Computed values

alpha-GaN, Li_Ga-O_N pair, charge 0, spin 1/2, about Cs symmetry, nucleus: N with 4 Ga at 1.95 Å, 3.0 Å from the atom with the most spin by DFT-HSE06 => net p spin on the atom (in its PAW sphere) 0.034 electrons
alpha-Al₂O₃, Ga_Al-Oᵢ pair, charge +1, spin 1/2, about C1 symmetry, nucleus: O with 4 Al at 1.85 to 2.05 Å, 2.26 Å from the atom with the most spin by DFT-HSE06 => net p spin on the atom (in its PAW sphere) 0.099 electrons
rutile O₂Ti (P4₂/mnm, no. 136), Pt_Ti, charge +2, spin 1, about C1 symmetry, nucleus: O with 1 Pt at 1.96 Å and 2 Ti at 1.97 to 1.99 Å, 2.52 Å from the atom with the most spin, mean of 2 alike by DFT-HSE06 => net p spin on the atom (in its PAW sphere) 0.045 electrons
α-quartz O₂Si, Hf_Si-Sn_Si pair, charge -1, spin 1/2, about C1 symmetry, nucleus: O with 2 Si at 1.61 to 1.62 Å, 3.14 Å from the atom with the most spin by DFT-HSE06 (remark: a lower, rearranged state exists) => net p spin on the atom (in its PAW sphere) 0.017 electrons
cubic Y2O3 (Ia-3), vacancy of O next to a vacancy of Y, charge -2, spin 1/2, on the Y site with 6 O at a mean 2.28 Å, about C1 symmetry, nucleus: O with 4 Y at 2.28 to 2.30 Å, 4.58 Å from the atom with the most spin by DFT-HSE06 => net p spin on the atom (in its PAW sphere) 0.007 electrons
baddeleyite (O₂Zr), C_O-Ga_Zr pair, charge +2, spin 1/2, on the O site with 3 Zr at a mean 2.09 Å, about C1 symmetry, nucleus: O with 1 C at 1.34 Å and 2 Zr at 2.10 to 2.40 Å, 1.34 Å from the atom with the most spin by DFT-HSE06 => net p spin on the atom (in its PAW sphere) 0.081 electrons
MgO (Fm-3m), Cu on Mg's site, charge 0, spin 1/2, about D4h symmetry, nucleus: O with 1 Cu at 2.03 Å and 5 Mg at 2.11 to 2.17 Å, 2.03 Å from the atom with the most spin, mean of 2 alike by DFT-HSE06 => net p spin on the atom (in its PAW sphere) 0.060 electrons
HfSiO4 (I41/amd), N on O's site next to Si on Hf's site, charge -2, spin 1/2, about C1 symmetry, nucleus: O with 2 Si at 1.64 to 1.77 Å and 1 Hf at 2.31 Å, 1.77 Å from the atom with the most spin by DFT-HSE06 => net p spin on the atom (in its PAW sphere) 0.033 electrons
monoclinic HfO₂, C_O-Ti_Hf pair, charge +1, spin 1/2, on the O site with 3 Hf at a mean 2.08 Å, about C1 symmetry, nucleus: O with 3 Hf at 2.03 to 2.13 Å, 2.82 Å from the atom with the most spin by DFT-HSE06 (remark: this charge is never the stable one) => net p spin on the atom (in its PAW sphere) 0.022 electrons
bixbyite In₂O₃ (Ia3̄, no. 206), Mg_In-Fᵢ pair, charge -1, spin 1/2, on the In site with 6 O at a mean 2.18 Å, about C1 symmetry, nucleus: O with 1 Mg at 2.01 Å and 2 In at 2.18 to 2.26 Å, with the most spin by DFT-HSE06 (remark: a lower, rearranged state exists) => net p spin on the atom (in its PAW sphere) 0.707 electrons
zincite (OZn), Ag_Zn-Ga_Zn pair, charge +1, spin 1/2, about C1 symmetry, nucleus: O with 3 Zn at 1.93 to 1.99 Å and 1 Ag at 2.08 Å, 2.08 Å from the atom with the most spin by DFT-HSE06 => net p spin on the atom (in its PAW sphere) 0.122 electrons
β-Si3N4 (P63/m), Hf on Si's site next to interstitial O, charge -1, spin 1/2, about C1 symmetry, nucleus: N with 2 Si at 1.70 to 1.78 Å and 1 Hf at 2.08 Å, 2.06 Å from the atom with the most spin by DFT-HSE06 (remark: this charge is never the stable one) => net p spin on the atom (in its PAW sphere) 0.335 electrons
2H-AlN, Ca_Al-Ca_Al pair, charge 0, spin 1, about C1 symmetry, nucleus: N with 3 Al at 1.90 to 1.95 Å and 1 Ca at 2.19 Å, 3.4 Å from the atom with the most spin by DFT-HSE06 => net p spin on the atom (in its PAW sphere) 0.489 electrons
zinc-blende BN, C_N-Mg_B pair, charge +1, spin 1/2, about C1 symmetry, nucleus: N with 3 B at 1.52 to 1.53 Å and 1 Mg at 1.93 Å, with the most spin by DFT-HSE06 (remark: probably depends on the cell's size) => net p spin on the atom (in its PAW sphere) 0.287 electrons
beta-Ga₂O₃ (C2/m, no. 12), Sn_Ga-Vac_Ga pair, charge 0, spin 1, on the Ga site with 4 O at a mean 1.84 Å and the Ga site with 4 O at a mean 1.84 Å, about C2h symmetry, nucleus: O with 2 Ga at 1.98 Å, with the most spin, mean of 2 alike by DFT-HSE06 => net p spin on the atom (in its PAW sphere) 0.736 electrons
alpha-quartz GeO₂ (P3₁21, no. 152), N_O-N_O pair, charge -1, spin 1/2, about C1 symmetry, nucleus: O with 2 Ge at 1.73 to 1.77 Å, 2.91 Å from the atom with the most spin by DFT-HSE06 (remark: this charge is never the stable one) => net p spin on the atom (in its PAW sphere) 0.012 electrons